Mn3O4 (Pbcm): theory against experiment

Bulk modulus
- calculated, r²SCAN+U: 159 GPa
- calculated, r2SCAN meta-GGA: 162 GPa
- lab: 166.6 GPa (high-pressure marokite type, powder, isothermal, zero-pressure value from 10-39 GPa data, derivative assumed 4, static compression)